DFT results

Within bond-order (force field), Cd4TeSe3 (space group No. 8) is found to have an energy of mixing from CdSe and CdTe in the P63mc structure of 8.545 meV/atom. Within DFT-LDA, Cd4Te3Se (space group No. 8) (remark: doubtful: it includes the strain energy of another functional's geometry) is found to have an energy of mixing from CdSe and CdTe in the P63mc structure of 11.92 meV/atom.